Computed values

1. Ti5HgB8 in P-6m2: r²SCAN density 6.25 g/cm³, energy above competing phases 2 meV/atom, cohesive energy 6.22 eV/atom, states at Fermi level 0.20 per eV per atom
2. MgGa in P4_2/mnm: r²SCAN density 3.60 g/cm³, energy above competing phases 178 meV/atom, cohesive energy 2.27 eV/atom, states at Fermi level 0.38 per eV per atom
3. ordered WSe0.5S1.5 in P-6m2: r2SCAN+D4 density 7.87 g/cm³, energy above competing phases 16 meV/atom
4. ScTiRuIr in F-43m: r²SCAN density 10.39 g/cm³, energy above competing phases 48 meV/atom, cohesive energy 6.46 eV/atom, states at Fermi level 0.11 per eV per atom
5. Cr3VO6 in R-3: r2SCAN+U+rVV10 density 5.16 g/cm³, energy above competing phases 1 meV/atom
6. LaInSn3Se5 in R3m: r²SCAN density 5.63 g/cm³, energy above competing phases 98 meV/atom, cohesive energy 3.72 eV/atom
7. cupric telluride in Fm-3m: r2SCAN+rVV10 density 7.92 g/cm³, energy above competing phases 74 meV/atom, cohesive energy 3.31 eV/atom, states at Fermi level 0.48 per eV per atom [lab value: CuTe (Pmmn): cohesive energy 578 kJ/mol (heats of formation); CuTe (vulcanite, Pmmn): density 7.1 g/cm³ (calculated from unit cell, X-ray)]
8. Sc2BC2 in I4/mmm: PBEsol density 3.59 g/cm³, energy above competing phases 29 meV/atom, states at Fermi level 0.36 per eV per atom